Simulation summary

Q: What does DFT (r2SCAN) give for Y2HfO5 (yttrium hafnium oxide) in P-1, #2?
A: The high-frequency dielectric constant ε_∞ is 4.02, the lowest optical phonon frequency ω_opt(Γ) is 68 cm⁻¹ and the highest zone-centre vibrational frequency including the LO shift is 727 cm⁻¹.

Q: What does DFT (r2SCAN) give for the (101) surface of ThOs2P2 (thorium osmium phosphide) in P4/nmm, #129?
A: The γ_surf is 1.75 J/m^2.

Task: estimate the DFT (r2SCAN) result for Zr3Mo4Ge2Si2 in Immm.
Answer: V/N 17.1 A^3/atom

Q: What does DFT (r2SCAN) give for TlBaBi2Nb3O12 in R32, #155?
A: The density is 6.10 g/cm³ and the cohesive energy (E_coh) is 5.62 eV atom⁻¹.

Q: What does r2SCAN+rVV10 give for the Ca2HgPb2SnAs2Se2(0001) surface in R-3m, #166?
A: The γ_surf is 0.26 J/m^2.

Task: estimate the DFT (r2SCAN) result for KYPd6Se8 (potassium yttrium palladium selenide) in Pm-3, #200.
Answer: V/N 21.6 A^3/atom

Q: What does DFT (r2SCAN) give for LaSiO3F in P-62c, #190?
A: The computed band gap E_g is 5.50 eV.

Q: What does vdW-DF-cx give for BiSbSeS2 in Pnma?
A: The net magnetization is 0.00 μ_B/atom.